Simulation summary

Formula  Space group  Case  Functional  Calculated Eg [eV]
Tl2SeS  Fmmm  -  HSE06 hybrid DFT  0.69
Ag2NOF7  P1  -  HSE06 hybrid DFT  2.81
Ag2ZnGeTe4  I-4  -  HSE06+D3  1.05
TaFeCoBe  F-43m  -  HSE06 hybrid DFT  1.08
Co3AlO6  R-3  -  DD-r2SCANH  3.56
CaMg5Ta2O2N6  Pc  no spin  r2SCAN meta-GGA  2.23
La2TaNbO2N4  Pmn21  -  HSE06 hybrid DFT  2.11
Al2N3H3  Cmc21  -  an optimally tuned hybrid  6.07
MgCdTe2  R3m  -  G0W0 with spin-orbit coupling  2.40
In4S3  Pnnm  -  HSE06 hybrid DFT  1.13
FeAlBP3O12  P-3  -  PBE0  4.99
GaAlGeSiAs2  Pmn21  -  r2SCAN meta-GGA  1.26